compound  system  method  remark  result
scandium dodecaboride (110) (Fm-3m) contact on Mg<sub>3</sub>P<sub>2</sub>O<sub>8</sub>(011) (P2<sub>1</sub>/c)  -  r²SCAN+rVV10 with HSE06 band edges  this method failed a lab check: a barrier's change between two metals on one substrate  Φ<sub>Bn</sub> 2.56 eV; Φ<sub>Bp</sub> 4.68 eV
PtSn<sub>2</sub>(110) (Fm-3m) contact on silicon nitride (10-10) (P31c)  -  r²SCAN+rVV10 with HSE06 band edges  this method failed a lab check: a barrier's change between two metals on one substrate  Φ<sub>Bn</sub> 4.45 eV; Φ<sub>Bp</sub> 1.69 eV
LuIr<sub>2</sub>(100) (Fd-3m) contact on 4H silicon carbide (11-20)  -  r²SCAN+rVV10 with HSE06 band edges  this method failed a lab check: a barrier's change between two metals on one substrate  Φ<sub>Bn</sub> 1.51 eV; Φ<sub>Bp</sub> 1.64 eV
LaZn<sub>5</sub>(10-10) (P6/mmm) contact on LiC(011) (Immm)  -  r²SCAN+rVV10 with HSE06 band edges  this method failed a lab check: a barrier's change between two metals on one substrate  Φ<sub>Bn</sub> 1.17 eV; Φ<sub>Bp</sub> 3.47 eV
thulium(0001) (P6<sub>3</sub>/mmc) contact on gallium nitride (110) (F-43m)  -  r²SCAN+rVV10 with HSE06 band edges  this method failed a lab check: a barrier's change between two metals on one substrate; 4f levels left out  Φ<sub>Bn</sub> 1.03 eV; Φ<sub>Bp</sub> 1.98 eV
amorphous Zr0.6Ca0.4O1.6 on InGaP2  -  r²SCAN with hybrid band edges  a learned potential made the glass; this method failed its lab check  ΔE<sub>c</sub> (Zr<sub>0.6</sub>Ca<sub>0.4</sub>O<sub>1.6</sub> relative to InGaP<sub>2</sub>) 1.69 eV; ΔE<sub>v</sub> (barrier for holes) 2.365 eV
interstitially incorporated H at the boundary between C49-TiSi<sub>2</sub>(131) and the Si(111) substrate  1.3×10¹⁴ per cm²  HSE  an idealized interface; the same calculation in r2SCAN failed its lab check  electron barrier height 0.85 eV; valence-band Schottky barrier 0.30 eV
NiSi(101)/Si(111) interface with Bi substituted for Si  1.95×10¹⁴ per cm²  r²SCAN  an idealized interface; this method failed its lab check  electron barrier height 0.38 eV; valence-band Schottky barrier 0.40 eV
P63/mmc Ti3SiC2(0001) on P-4m2 Ga2AsP(100) [zincblende (110)]  -  r²SCAN+rVV10 with HSE06 band edges  this method failed a lab check: a barrier's change between two metals on one substrate  Φ<sub>Bn</sub> 0.79 eV; Φ<sub>Bp</sub> 0.97 eV
Ga impurity on the In site at the Au(001)/InP(001) interface  1.43×10¹⁴ per cm²  HSE  an idealized interface; the same calculation in r2SCAN failed its lab check on Si and Ge  electron barrier height 0.45 eV; valence-band Schottky barrier 0.90 eV
IrSi on Si(110), with segregated Sb  -  r²SCAN with HSE06 band edges  this method failed its lab check  Φ<sub>Bn</sub> 0.41 eV; Φ<sub>Bp</sub> 0.71 eV
film of pentamagnesium digallide on 6H-SiC(000-1)  -  r²SCAN with HSE06 band edges  this method failed its lab check  Φ<sub>Bn</sub> 0.86 eV; Φ<sub>Bp</sub> 2.04 eV
film of Rh<sub>2</sub>Ge on cadmium telluride (110)  -  r²SCAN with HSE06 band edges  this method failed a lab check: a barrier's change between two contacts on one III–V crystal; this method failed a lab check: a barrier's change between two nitrides or other such compounds on Si or Ge  Φ<sub>Bn</sub> 0.27 eV; Φ<sub>Bp</sub> 0.97 eV
film of PtSn<sub>2</sub> on silicon(111)  -  r²SCAN with HSE06 band edges  this method failed its lab check  Φ<sub>Bn</sub> 0.83 eV; Φ<sub>Bp</sub> 0.28 eV
W in place of Ti at the interface of TiSi(001) on Si(111)  1.95×10¹⁴ per cm²  r²SCAN  an idealized interface; this method failed its lab check  electron barrier height 0.13 eV; valence-band Schottky barrier 0.64 eV
YRh2 on GaP(001)  -  r²SCAN with HSE06 band edges  this method failed its lab check  Φ<sub>Bn</sub> 1.14 eV; Φ<sub>Bp</sub> 1.09 eV
film of rhenium on InAlAs<sub>2</sub>(110)  -  r²SCAN with HSE06 band edges  this method failed a lab check: a barrier's change between two contacts on one III–V crystal; this method failed a lab check: a barrier's change between two nitrides or other such compounds on Si or Ge  Φ<sub>Bn</sub> 0.29 eV; Φ<sub>Bp</sub> 1.07 eV
film of ZrOs on SiGe(001)  -  r²SCAN with HSE06 band edges  this method failed its lab check  Φ<sub>Bn</sub> 0.50 eV; Φ<sub>Bp</sub> 0.53 eV
pentatitanium trisilicide (10-10) (P6<sub>3</sub>/mcm) contact on indium sulfide (001) (I4<sub>1</sub>/amd)  -  r²SCAN+rVV10 with HSE06 band edges  this method failed a lab check: a barrier's change between two metals on one substrate  Φ<sub>Bn</sub> 0.05 eV; Φ<sub>Bp</sub> 1.89 eV
Ta<sub>3</sub>AlC<sub>2</sub>(0001) (P6<sub>3</sub>/mmc) contact on molybdenum disulfide (0001) (R3m)  -  r²SCAN+rVV10 with HSE06 band edges  this method failed a lab check: a barrier's change between two metals on one substrate  Φ<sub>Bn</sub> 0.51 eV; Φ<sub>Bp</sub> 0.90 eV
iridium(111) in contact with rhombohedral trifluoride-structured aluminum fluoride (01−12)  -  r²SCAN+rVV10 with HSE06 band edges  -  Φ<sub>Bn</sub> 2.46 eV
film of beryllium on 6H-SiC(000-1)  -  r²SCAN with HSE06 band edges  this method failed its lab check  Φ<sub>Bn</sub> 2.36 eV; Φ<sub>Bp</sub> 0.55 eV
film of calcium on aluminum arsenide (001)  -  r²SCAN with HSE06 band edges  this method failed a lab check: a barrier's change between two contacts on one III–V crystal; this method failed a lab check: a barrier's change between two nitrides or other such compounds on Si or Ge  Φ<sub>Bn</sub> 0.03 eV; Φ<sub>Bp</sub> 1.96 eV
CaSn3 on AlGaAs2(110)  -  r²SCAN with HSE06 band edges  this method failed its lab check  Φ<sub>Bn</sub> 1.19 eV; Φ<sub>Bp</sub> 0.55 eV
ScSi on SiGe(110)  -  r²SCAN with HSE06 band edges  -  Φ<sub>Bn</sub> 0.76 eV; Φ<sub>Bp</sub> 0.28 eV
Fd-3m TiW(100) [bcc (100)] on Pa-3 MgSe2(100)  -  r²SCAN+rVV10 with HSE06 band edges  this method failed a lab check: a barrier's change between two metals on one substrate  Φ<sub>Bn</sub> 2.06 eV; Φ<sub>Bp</sub> 0.61 eV
Cu2Sb on 6H-SiC(0001)  -  r²SCAN with HSE06 band edges  this method failed its lab check  Φ<sub>Bn</sub> 1.10 eV; Φ<sub>Bp</sub> 1.81 eV
molybdenum digermanide (001) (Pnma) contact on hafnium oxide (111) (Fm-3m)  -  r²SCAN+rVV10 with HSE06 band edges  this method failed a lab check: a barrier's change between two metals on one substrate  Φ<sub>Bn</sub> 1.73 eV; Φ<sub>Bp</sub> 3.70 eV
Ti<sub>2</sub>GaN(0001) (P6<sub>3</sub>/mmc) contact on lanthanum niobate (010) (C2/c)  -  r²SCAN+rVV10 with HSE06 band edges  this method failed a lab check: a barrier's change between two metals on one substrate  Φ<sub>Bn</sub> 0.87 eV; Φ<sub>Bp</sub> 4.39 eV
film of Ni<sub>3</sub>Sb on 4H-SiC(000-1)  -  r²SCAN with HSE06 band edges  this method failed its lab check  Φ<sub>Bn</sub> 1.34 eV; Φ<sub>Bp</sub> 1.80 eV
ruthenium dioxide (110) (P4<sub>2</sub>/mnm) contact on zirconium diselenide (0001) (P-3m1)  -  r²SCAN+rVV10 with HSE06 band edges  this method failed a lab check: a barrier's change between two metals on one substrate  Φ<sub>Bn</sub> 0.37 eV; Φ<sub>Bp</sub> 0.48 eV
interfacial Ni_Ti in the C49-TiSi<sub>2</sub>(021)/Si(110) contact  1.19×10¹⁴ per cm²  r²SCAN  another sort of site lies lower; a nearly equal site gives another shift; an idealized interface; this method failed its lab check  electron barrier height 0.59 eV; valence-band Schottky barrier 0.19 eV